Al(C₂H₅)₂(acac) on Al/Sc-terminated Al₃Sc(111), acac: acetylacetonate
functional: rev-vdW-DF2
ΔZPE_ads: -0.05 eV
adsorbate net charge from Bader charge analysis: -1.73 e
ΔΦ upon adsorption (1 adsorbate per 2.03 nm²): -0.51 eV
maximum harmonic vibrational wavenumber of the adsorbate: 3066 cm-1

WOBr* on W(110)
functional: rev-vdW-DF2
ΔZPE_ads: 0.04 eV
adsorbate net charge from Bader charge analysis: -0.84 e
ΔΦ upon adsorption (1 adsorbate per 1.14 nm²): -0.18 eV
maximum harmonic vibrational wavenumber of the adsorbate: 665 cm-1

MoOBr* on Mo(110)
functional: rev-vdW-DF2
ΔZPE_ads: 0.04 eV
adsorbate net charge from Bader charge analysis: -1.16 e
ΔΦ upon adsorption (1 adsorbate per 1.12 nm²): -0.24 eV
maximum harmonic vibrational wavenumber of the adsorbate: 461 cm-1

CH₃CHCCCH₂ adsorbed on Ru/Si-terminated CsCl-type RuSi(110)
functional: rev-vdW-DF2
ΔZPE_ads: 0.09 eV
adsorbate net charge from Bader charge analysis: -1.52 e
ΔΦ upon adsorption (1 adsorbate per 0.97 nm²): -0.61 eV
maximum harmonic vibrational wavenumber of the adsorbate: 3096 cm-1

surface-bound CH₂CNH on aluminum-terminated RuAl(100)
functional: rev-vdW-DF2
ΔZPE_ads: 0.09 eV
adsorbate net charge from Bader charge analysis: -1.64 e
ΔΦ upon adsorption (1 adsorbate per 1.07 nm²): 0.19 eV
maximum harmonic vibrational wavenumber of the adsorbate: 3252 cm-1

RuO₄* on Ru(101̄5)
functional: rev-vdW-DF2
ΔZPE_ads: -0.02 eV
adsorbate net charge from Bader charge analysis: -2.20 e
ΔΦ upon adsorption (1 adsorbate per 1.35 nm²): 0.43 eV
maximum harmonic vibrational wavenumber of the adsorbate: 597 cm-1

Si-terminated C49-TiSi₂(021) slab (cell edges a < c < b) with adsorbed CH₃CHCH₂
functional: rev-vdW-DF2
ΔZPE_ads: 0.03 eV
adsorbate net charge from Bader charge analysis: -1.14 e
ΔΦ upon adsorption (1 adsorbate per 1.36 nm²): -0.44 eV
maximum harmonic vibrational wavenumber of the adsorbate: 2996 cm-1

cyclic CH₂CH₂CH₂CHCH adsorbed on the Ir(111) surface
functional: rev-vdW-DF2
ΔZPE_ads: -0.01 eV
adsorbate net charge from Bader charge analysis: -0.05 e
ΔΦ upon adsorption (1 adsorbate per 1.03 nm²): -0.86 eV
maximum harmonic vibrational wavenumber of the adsorbate: 2989 cm-1